r2SCAN+rVV10 run on GaTiSbO6 in P21/c, no. 14 finished: density = 5.95 g/cm³, energy above competing phases = 10 meV/atom, cohesive energy = 5.46 eV/atom
r2SCAN+rVV10 run on Ge2Se5 in C2221, no. 20 finished: density = 4.59 g/cm³, energy above competing phases = 23 meV/atom, cohesive energy = 3.33 eV/atom
r2SCAN+U run on sillenite Bi25FeO40 in P23, no. 195 finished: density = 9.12 g/cm³, energy above competing phases = 12 meV/atom
DFT-HSE06 run on K3PdO2 in Pnma, no. 62 finished: calculated least direct gap = 1.83 eV
DFT-r2SCAN run on VRhGa2 in P21, no. 4 finished: formation energy = -0.41 eV/atom
DFT-r2SCAN run on KBa2RuNb2O9 in P-3m1, no. 164 finished: bulk modulus = 181 GPa
r2SCAN+rVV10 run on MoAgAsS in P63mc, no. 186 finished: bulk modulus = 104 GPa
r2SCAN+rVV10 run on B2SeS2 in P-4m2 finished: net magnetic moment = 0.00 μB/atom
DFT-r2SCAN run on PdF4 in Fdd2, (100) surface (remark: perhaps lowered by a distortion) finished: surface energy = 0.40 J/m2
DFT-HSE06 run on V6SiO8 in P63mc, no. 186 finished: formation energy = -2.49 eV/atom
r2SCAN+U run on Na2V6O15 in P21/m, element: Na finished: mean voltage of taking out all its Na = 3.57 V
r2SCAN+rVV10 run on Cu(C10H10N4)(NO3)2 in P-1, no. 2 finished: shear modulus = 9 GPa, Young's modulus = 24 GPa
DFT-r2SCAN run on LaYMo2N6 in P42/mnm, no. 136 finished: formation energy = -0.96 eV/atom
r2SCANh run on alpha-diboron trioxide finished: formation energy = -2.57 eV/atom; vs measured: formation enthalpy -1272.8 kJ/mol (α (hexagonal), single crystal)
r2SCAN+U+rVV10 run on Bi2Co2O5 in Pnc2 finished: volume = 13.4 Å³/atom
r2SCAN+rVV10 run on CeNb2Sb4 in Cmmm, no. 65 finished: volume = 26.8 Å³/atom
DFT-r2SCAN run on ZnFe2GeN4 in I-42m, no. 121 finished: formation energy = -0.20 eV/atom
DFT-r2SCAN run on SiBI7 in R3, (11-23) surface finished: surface energy = 0.03 J/m2
r2SCAN+U run on chromium orthoniobate in I41md, no. 109 finished: largest atomic moment = 2.41 μB, magnetisation = 0.00 T, lead of parallel spins over the best other order = -0.5 meV per magnetic atom
DFT-r2SCAN run on Na4Mg4Pb3 in C2/m, no. 12 finished: net magnetic moment = 0.00 μB/atom
DFT-r2SCAN run on LaVAs2 in P4/nmm, no. 129 finished: density = 6.54 g/cm³, cohesive energy = 4.66 eV/atom, states at Fermi level = 0.364 per eV per atom
DFT-r2SCAN run on CrIr2Ag in P4/mmm finished: formation energy = -0.14 eV/atom
DFT-HSE06 run on BaCo2O3 in Fdd2, no. 43 finished: mean altermagnetic splitting in HSE06 = 0.034 eV
r2SCAN+rVV10 run on MgZr2SnO6 in P-1 finished: volume = 12.7 Å³/atom
DFT-r2SCAN run on NbWMn4 in P63mc, no. 186, (10-11)-oriented surface finished: surface energy = 2.49 J/m2
r2SCAN+rVV10 run on NiPtS2 in P2/m, no. 10 finished: density = 8.42 g/cm³, energy above competing phases = 23 meV/atom, cohesive energy = 4.78 eV/atom
r2SCAN+rVV10 run on SnIrTeSe6 in P2/m, no. 10 finished: net magnetic moment = 0.00 μB/atom
DFT-r2SCAN run on Ti4Mn2C in Fd-3m, no. 227 finished: formation energy = -0.34 eV/atom
DFT-r2SCAN run on Y2CrC2 in Pnma, no. 62, (101)-oriented surface finished: work function = 3.11 eV
r2SCAN+rVV10 run on Th2GaAs in I41/amd finished: density = 9.15 g/cm³, energy above competing phases = 85 meV/atom, cohesive energy = 5.72 eV/atom, states at Fermi level = 0.41 per eV per atom
DFT-r2SCAN run on SrCa2BiN3 in P21/m, no. 11 finished: volume = 21.4 Å³/atom
DFT-r2SCAN run on Ba3Sr4Hf6V2As2O17 in I4/mmm, no. 139 finished: largest atomic moment = 2.04 μB, magnetisation = 0.00 T, size of the spin polarisation at Fermi level = 0.00 %, lead of parallel spins over the best other order = -243 meV per magnetic atom